| crystal | system | method | remark | ⁶⁷Zn quadrupolar coupling constant C_Q [MHz] | electric field gradient asymmetry parameter |
|---|---|---|---|---|---|
| amorphous Ga-Zn-O with Ga:Zn = 1:5 | Zn atom (with a share of the trapped electrons; neighbours O at 1.94, 2.07 and 2.16 Å; nearest metal Zn at 2.45 Å; 4.13 Å from the defect) at interstitial H (charge -1; as a hydroxyl; nearest metals Zn at 2.5 Å, Zn at 2.6 Å, Zn at 2.7 Å, Zn at 2.8 Å and Zn at 2.9 Å) | LAK on r2SCAN geometries | such values missed their lab check; a learned potential made the glass; metals trap two of the electrons, and in HSE06 such forms are almost never as stable as charge +1; includes a lasting rearrangement of the glass; the sign means little, as η is near 1 | -22.7 | 0.90 |